First-principles data

formula  space group  case  functional  remark  result
amorphous In-Ga-Zn oxide (In:Ga:Zn = 3:1:2)  -  O atom (bonded to 2 In and 1 Zn; to 3 In and 1 Zn without the defect; 3.35 Å from the defect) at interstitial H (charge -1; as a hydroxyl; nearest metals Zn at 2.3 Å, Zn at 2.5 Å, In at 2.6 Å, In at 2.6 Å and In at 2.9 Å)  r2SCAN  such values missed their lab check; a learned potential made the glass; it may ionize in a larger cell; metals trap two of the electrons, and in HSE06 such forms are almost never as stable as charge +1  ¹⁷O C_Q 4.08 MHz; electric field gradient asymmetry parameter 0.44
anatase-phase TiO2 in which 1 Ga and 1 P replace Ti atoms in a cell of 8 formula units  -  lowest-energy configuration found, zero stress, space group P1, axes of the ideal anatase cell with a ≤ b  r²SCAN+rVV10  not checked against measurements; from finite fields, so perhaps 2-3% low  electronic contribution to the permittivity along a 5.38; electronic dielectric constant ε∞ along b 4.99; electronic (ion-clamped) permittivity along c 4.41
aluminum  Fm-3m  Ti_Al-B_i pair, 108-site supercell, pair separation 2.18 Å, 4 common host neighbors, B coordinated by 5 Al  r2SCAN  -  excess relaxation volume of the pair over the two separated defects combined -0.1 Å3; maximum host-atom displacement 0.26 Å; Bader charge on Ti 1.03 e; closest Ti-Al contact 2.82 Å; displacement of Ti from the ideal lattice site 0.02 Å; Bader charge on B -3.33 e
180° domain wall on (010) in polar orthorhombic (Pca21) ZrO2  -  tetragonal pattern retained, polar layers in registry, +1% biaxial strain perpendicular to the polar axis  r²SCAN+rVV10  not checked against measurements  calculated Eg (of a single domain, on the supercell's k-mesh) 4.40 eV; calculated Eg (with the walls, on the supercell's k-mesh) 4.36 eV; valence band maximum relative to that of a single domain 0.08 eV; Ec − Ec(single domain) 0.03 eV
*CH3CO → *CH3C + *O over Mo(111)  -  -  r²SCAN+rVV10//rev-vdW-DF2  the same calculation in rev-vdW-DF2 missed its lab check  Ea from the adsorbed reactant 0.39 eV
silicon (001) (clean, 2x1 reconstruction)  -  band of the bend of SiH bonded to two Cl and Ge (the higher in wavenumber of 2 such; one mode per cell) at the reacting site after the step SiH2Cl2(g) → SiHCl2* + H* (at neighbouring atoms of two dimers in one row (bare Ge and bare Ge)), A_cell = 2.4 nm²  rev-vdW-DF2  not checked against measurements; the product may have lower forms  infrared band strength per cell for out-of-plane polarisation 9.8 km/mol
an isolated pair of neutral O and Tc atoms  -  lowest electronic state found, relative to the separate atoms  scalar-relativistic LDA  not checked against measurements  interaction energy at a separation of 0.15 Å 11241.5 eV; interaction energy at a separation of 0.2 Å 6589.0 eV; interaction energy at a separation of 0.25 Å 4126.3 eV; interaction energy at a separation of 0.3 Å 2689.5 eV; interaction energy at a separation of 0.35 Å 1823.1 eV; interaction energy at a separation of 0.4 Å 1283.0 eV
bare Cu(111)  -  reaction MoCl5 → MoCl4* + Cl* at a full inhibitor layer of 3-hexyne (bound by hexyne → C6H9* + ½ H2; 2.7 per nm²), less one molecule per cell,, 1.48 nm² cell, gas at 10 Pa  transition-state theory on rev-vdW-DF2//r²SCAN+rVV10  not checked against measurements; an unconfirmed saddle; the inhibitors move aside, over an unknown barrier; with estimated vibrations  Ea(from adsorbed state, 400 °C) in the Arrhenius rate law 0.22 eV; log10 of the forward rate constant from the adsorbed state (s⁻¹) at 400 °C 11.5; log10 of the backward rate constant (s⁻¹) at 400 °C 12.2; log₁₀ of the forward reaction rate per surface site (s⁻¹) at 400 °C, back reaction ignored 4.1
first transition state in the aqueous cleavage of the Si-H bond of Si(OSiH3)(SiH3)2-H (a cluster model of silicon's native oxide) by OH⁻  -  3 further explicit waters, etchant at 1 mol/L, associative path; at this point: Si-O forms and H transfer  ωB97M-V/SMD//B3LYP-D4  -  Wiberg bond index of the Si–H bond to the leaving group 0.92; intrinsic atomic orbital (IAO) charge on the Si center 0.68 e; IAO-derived partial atomic charge on the H being displaced -0.14 e; Wiberg index of the developing Si···O bond 0.13
InGaZnO4 in the amorphous phase  -  Zn atom (bonded to 5 O at 1.93 to 2.25 Å), non-defective cell, melt-quench realization 1  LAK on r²SCAN geometries  such values missed their lab check; a learned potential made the glass  QCC C_Q for Zn-67 -20.3 MHz
initially bare bixbyite In2O3(111), after adsorbing 3.4 HBr per nm²  -  1.78 nm² cell  r²SCAN+rVV10  from a provisional projection  mean ICOHP for H-O pairs where the added H binds to 1 O -8.86 eV; mean ICOBI per H–O bond, added H with 1 O neighbours 0.74
decomposition of chemisorbed or physisorbed NHNH to surface-bound NHN and H on Hf/N-terminated HfN(100)  -  -  r²SCAN+rVV10//rev-vdW-DF2  the same calculation in rev-vdW-DF2 missed its lab check; the program warned about an electronic state  Ea from the adsorbed reactant 1.33 eV; apparent activation barrier, referenced to the gas-phase reactant -2.16 eV
gas-phase reaction Zr(CF3)(OMe)3 → Zr(CF3)(OMe)2 + OMe  -  -  a collision-limit estimate on ωB97M(2)//PBE0-D3(BJ)  not checked against measurements; a species has a lower, rearranged form  log10 k∞ (s⁻¹), upper bound, 200 °C -33.7; log10 k∞ (s⁻¹), upper bound, 300 °C -24.3; log10 k∞ (s⁻¹), upper bound, 400 °C -17.8
amorphous In-Ga-Zn-O (In:Ga:Zn = 2:3:1)  -  O atom (bonded to 2 In, 1 Ga and 1 Zn; to 1 In, 1 Ga and 1 Zn without the defect; 3.42 Å from the defect) at an O vacancy holding one H (charge -1; as H on metal; the missing O was bonded to 1 In, 2 Ga and 1 Zn; nearest metals Zn at 1.5 Å, Ga at 1.8 Å, Ga at 2.1 Å, Zn at 2.6 Å and In at 3.6 Å)  r2SCAN  not checked against measurements; a learned potential made the glass; metals trap two of the electrons, and in HSE06 such forms are almost never as stable as charge +1; without the cell's charged background, about 0.2 eV higher per unit of positive charge; with the core hole its sign may differ  initial-state O 1s binding energy relative to the average for oxygen in the defect-free film 0.12 eV; initial-state O 1s core-level shift (CLS) from the same atom's binding energy in the pristine structure 0.13 eV
interstitially incorporated Co in amorphous Si3N4  -  charge state 0, averaged over cells  r2SCAN  a learned potential made the glass; charge or spin leaves the guest in some cells; an electronic state is unsure  Bader charge of cobalt (Co) at the saddle point of the diffusion hop 0.35 e; total spin moment at the transition state (TS) of the hop 1.5 Bohr magnetons; first-neighbor distance of Co at the saddle point for migration 1.89 Å; strain energy of the glass at the transition state of migration 2.45 eV
isolated neutral C–Sc atom pair  -  lowest state found, head-on (180° c.m. scattering), c.m. energies  scalar-relativistic LDA  not checked against measurements  distance of closest approach at 1000 eV 0.3229 Å; distance of closest approach at 3000 eV 0.1952 Å
bare W(110)  -  inhibitor layer of phenylphosphonic acid (bound by PhPO3H2 → PC6H6O3* + ½ H2), 1.48 nm² cell  RPBE//r²SCAN+rVV10  r2SCAN+rVV10 missed its lab check on layers' densities and losses  saturation density of molecules, until sites are exhausted or further molecules bind over 2.0 eV more weakly than the first 2.0 molecules per nm²
initially bare (10-10) surface of wurtzite ZnO, with 1.5 nm⁻² O each replaced by 2 Br  -  reaction O(surface) + Br2(g) → 2 Br(surface) + 1/2 O2(g), A = 1.34 nm² per surface cell  r²SCAN+rVV10  not checked against measurements  mean reaction energy between zero coverage and this coverage -1.36 eV
gaseous GaEt2Cl⁺  -  doublet, cation of: chlorodiethylgallium  ωB97X-D3(BJ)  -  ZPE correction 3.536 eV
isolated neutral Be–Mg atom pair  -  lowest-energy state found, μ > 0 for Mg(δ+) polarity  scalar-relativistic r²SCAN  -  permanent dipole moment (PDM) at R = 0.6 Å 3.00 D; permanent dipole moment (PDM) at R = 0.7 Å 2.77 D; permanent dipole moment (PDM) at R = 0.8 Å 2.34 D; permanent dipole moment (PDM) at R = 0.9 Å 1.99 D; permanent dipole moment (PDM) at R = 1 Å 1.76 D; permanent dipole moment (PDM) at R = 1.1 Å 1.62 D
electron-impact fragmentation of HfFCl2 gas into the cation HfFCl⁺ and the atomic anion Cl⁻  -  -  PBE0-D3(BJ)//ωB97X-D3(BJ)  not checked against measurements  thermochemical threshold at 0 K 9.18 eV
quartz (silica)  P3221  substitutional Zn on the Si site, total spin moment of 0 μB in the 0 charge state and 1 μB in the -1 charge state  DD-r²SCAN  a lower electronic state was found; one vibration describes it poorly; from an extrapolated curve; such barriers missed their lab check, and real ones can be far lower  classical electron trapping barrier from configuration-coordinate potential energy curves, defect charge 0 before capture 0.07 eV
amorphous In-Ga-Zn-O (In:Ga:Zn = 1:2:1)  -  O atom (bonded to 1 In and 3 Ga; to 1 In and 2 Ga without the defect; 2.52 Å from the defect) at an O vacancy holding two H (charge 0; as two H on metals; the missing O was bonded to 1 Ga and 3 Zn; nearest metals Zn at 1.7 Å, Zn at 1.9 Å, Zn at 1.9 Å, Ga at 2.4 Å and In at 3.5 Å)  HSE06 on r²SCAN geometries  such values missed their lab check; a learned potential made the glass; includes a lasting rearrangement of the glass  ¹⁷O C_Q 3.60 MHz
amorphous In-Ga-Zn-O (In:Ga:Zn = 1:1:2)  -  metal with a share of the trapped electrons at interstitial H (charge -1; with two electrons trapped on metals)  r2SCAN  such values missed their lab check; a learned potential made the glass; some sites may ionize in a larger cell; some sites include a lasting rearrangement of the glass; most sites are probably less stable than at charge +1  absolute ⁶⁷Zn C_Q (mean of 8 sites where that metal is Zn) 20.8 MHz; ⁶⁷Zn C_Q magnitude (min of 8 Zn sites) 11.3 MHz; maximum absolute nuclear quadrupole coupling constant C_Q of zinc-67 among 8 sites where that atom is zinc 29.6 MHz; ⁶⁷Zn C_Q magnitude std. dev. (1σ, 8 Zn sites) 5.7 MHz
Ir(111)-(2×2)-O (θ = 1/4, fcc sites)  -  Si atom (in H4NSi3; bonded to 2 H and N, and to 2 Ir of the surface) of reacted trisilylamine (split into H4NSi3 (on Ir and O) and 5 × H (on Ir)), θ = 0.98 nm⁻²  PBEsol ΔSCF on r²SCAN+rVV10 geometries  its lab check passed, but had no case like this; other products may be lower  Si 2p3/2 binding energy (referenced to the Fermi level, calibrated to one measured line) 100.07 eV
Ge–O scission by HF2⁻(aq) in the GeF3-OSiH3 cluster representing the oxide of SiGe  -  3 extra explicit H2O, [etchant] = 1 M, associative pathway  PBE0-D3(BJ)/SMD//B3LYP-D4  this method missed its lab check  ΔG‡(25 °C, largest rise from reactants or any earlier minimum) 43.4 kJ/mol; log10 of the per-bond transition state theory rate in s⁻¹ at 25 °C in 1 M etchant 5.2
gas-phase reaction Si(CH3)3(N(CH3)2) + Si(NH2)4 → Si(CH3)3(NHSi(NH2)3) + HN(CH3)2  -  second reactant: a molecular model of an amino group; surface modeled: silicon nitride  transition-state theory with Eckart tunneling on ωB97M-V//ωB97X-D3(BJ)  not checked against measurements  log10 per-collision reaction probability (HPL, 100 °C) -24.6; log10 per-collision reaction probability (HPL, 200 °C) -20.9; log10 per-collision reaction probability (HPL, 300 °C) -18.5; log10 per-collision reaction probability (HPL, 400 °C) -16.7
gaseous TaCl4(OPh)⁺  -  doublet, cation of: tetrachloro(phenoxo)tantalum  ωB97X-D3(BJ)  -  shortest Ta–Cl bond length (central atom to ligand) 2.235 Å; largest Ta–Cl separation between centre and ligand 2.259 Å; R_Ta–O 2.071 Å; narrowest Cl–Ta–Cl angle 93 °; maximum Cl-Ta-Cl angle 122 °; minimum bond angle θ(Cl–Ta–O) 84 °
Cu3Au  Pm-3m  slip by 1/2[1-10] on (111), between atomic planes 2.22 Å apart, under 3% tensile strain along the plane's normal, counting the work against that constant stress  r2SCAN  not checked against measurements  γus (normal and lateral relaxation) 230 mJ/m²; fractional slip displacement at the energy maximum, with lateral as well as normal relaxation 0.72
α-Al2O3  R-3c  Cl on O's site next to interstitial O, charge -1  r2SCAN  such values missed their lab check, which had only other elements  Al 2p initial-state CLS (binding-energy scale, perfect-crystal reference) of one atom at a distance of 1.6 Å from the defect centre -0.18 eV; Al 2p initial-state CLS (binding-energy scale, perfect-crystal reference) of one atom at a distance of 1.8 Å from the defect centre -0.29 eV; Al 2p initial-state CLS (binding-energy scale, perfect-crystal reference) of one atom at a distance of 2.0 Å from the defect centre -0.17 eV; Al 2p initial-state CLS (binding-energy scale, perfect-crystal reference) of one atom at a distance of 2.1 Å from the defect centre -0.22 eV; Al 2p initial-state CLS (binding-energy scale, perfect-crystal reference) of one atom at a distance of 3.1 Å from the defect centre -0.35 eV; Al 2p initial-state CLS (binding-energy scale, perfect-crystal reference) of one atom at a distance of 3.7 Å from the defect centre -0.37 eV
H/Si0.5Ge0.5(100)-(2×1) with two H per dimer, one on each atom  -  C atom (in C5H9N2, which has no bond to the surface; bonded to 3 H and N; one of 2 alike) of reacted 1,3-dimethylimidazol-2-ylidene (turned into C5H9N2 (with H from the slab, with no bond to the surface)), θ = 0.82 nm⁻²  r²SCAN ΔSCF on r²SCAN+rVV10 geometries  not checked against measurements; one random arrangement of the alloy; other products may be lower  core-level C 1s binding-energy shift (relative to C bonded to 3 H and N in gaseous IMe) -0.69 eV; initial-state part of the C 1s shift (relative to C bonded to 3 H and N in gaseous IMe) 1.16 eV; final-state (screening) part of the C 1s shift (relative to C bonded to 3 H and N in gaseous IMe) -1.85 eV
LaF + O channel of gas-phase LaOF dissociation  -  -  ωB97M-V//ωB97X-D3(BJ)  not checked against measurements; spin-contaminated  bond dissociation energy at 0 K 7.26 eV